r2SCAN run on GaAs, complex of C at the As position and an As-site vacancy, charge 0, atom: Ga with 1 C at 1.98 Å and 2 As at 2.46 Å, 2.0 Å from the defect finished: ground-state Bader charge of Ga = 0.79 e, change in Ga Bader charge relative to the perfect crystal = 0.12 e
r2SCAN run on wurtzite GaN in P63mc, Sn on Ga's site next to a vacancy of N, charge 0 (remark: the vacancy's electrons may be shared out unevenly) finished: Bader charge of one Ga atom 3.9 Å from the defect center = 1.61 e, Bader charge of one N atom 3.9 Å from the defect center = -1.61 e, Bader charge of one Ga atom 4.1 Å from the defect center = 1.61 e, Bader charge of one Ga atom 5.5 Å from the defect center = 1.62 e
r2SCAN run on InGaZnO4 in P2/m, no. 10, Zn-site vacancy, Ga and Zn ordered in rows, charge -2 finished: ⟨q_Bader⟩ over 4 Ga atoms at 3.3 Å from the defect centre = 1.92 e, ⟨q_Bader⟩ over 2 In atoms at 3.5 Å from the defect centre = 1.92 e
r2SCAN run on monoclinic Ga2O3, complex of Cl at the O position and N at the O position, charge 0, on the O site with 3 Ga at 1.84 to 1.94 Å and the O site with 4 Ga at 1.87 to 2.07 Å, atom: Ga with 4 O at 1.94 to 2.06 Å, 1 N at 1.96 Å and 1 Cl at 2.44 Å, 2.0 Å from the defect finished: ground-state Bader charge of Ga = 1.90 e, change in Ga Bader charge relative to the perfect crystal = -0.10 e